First-principles data

Q: What does DFT (LDA) give for LiClF6 [R-3] (remark: doubtful: it relaxed to a cell whose proportions differ from the given one's by over 8%)?
A: The me* is 3.62 m_0.

Task: estimate the DFT-PBEsol result for Cu3Fe3Mn2Pt4 [P2/m].
Answer: net spin moment 0.85 μ_B/atom

Task: estimate the PET-OMat-S (machine-learned potential) result for N5TiV2Zr2 [R3m] (uniaxial [0001] strain of +1.5%).
Answer: energy difference ΔE with respect to the unstrained lattice 1.836 meV/atom and uniaxial stress σ (positive in tension) 3.777 GPa

Q: What does MACE-MPA-0 (machine-learned potential) give for C4Cr2TaZr [P2/m] (in the unit cell of Cr2TaNbC4)?
A: The G_VRH is 168.9 GPa, the E_Hill is 430.8 GPa, the Hill-averaged Poisson ratio is 0.275, the longitudinal sound velocity vl (polycrystalline) is 7.788 km s⁻¹, the transverse sound velocity vt of the polycrystalline aggregate is 4.337 km s⁻¹ and the ΘD (elastic) is 671.7 K.

Q: What does HSE06+D3 give for C10H6Al2F4N4 [C2/m]?
A: The average volume per atom is 12.1 Å³/atom.

Task: estimate the SevenNet-l3i5 (machine-learned potential) result for La2O6RuSr [R-3].
Answer: second-order elastic constant C44 20.44 GPa, Hill-averaged Poisson ratio 0.325, longitudinal sound velocity vl (polycrystalline) 4.507 km s⁻¹, transverse sound velocity vt of the polycrystalline aggregate 2.295 km s⁻¹ and ΘD (elastic) 307.8 K

Task: estimate the DFT-r2SCAN result for BaInTe2F [P4/mmm].
Answer: average volume per atom 30.1 Å³/atom

Task: estimate the DFT-r2SCAN result for α-MnO4S (sheared by +4.5% between the [010] and [100] axes).
Answer: net spin moment 0.83 μ_B/atom

Q: What does DFT-HSE06 give for AgCs4Li3Te8Ti2 [C2]?
A: The calculated smallest direct gap is 2.290 eV.

Task: estimate the PBEsol+DMFT result for TiMoSe4 [Cmm2].
Answer: max. long-lived d moment (PM state) 0.320 Bohr magnetons, largest instantaneous d-electron local moment 1.797 Bohr magnetons and quasi-particle mass in units of the bare band mass 1.188

Task: estimate the DFT-HSE06 result for Bi2U [Pnma].
Answer: net spin moment 0.85 μ_B/atom

Task: estimate the rev-vdW-DF2 result for Ag [R-3m].
Answer: D(E) averaged from about 0.2 eV below to about 0.2 eV above EF 0.275 states/eV per atom and average electron speed at the Fermi level 13.56 10⁵ m/s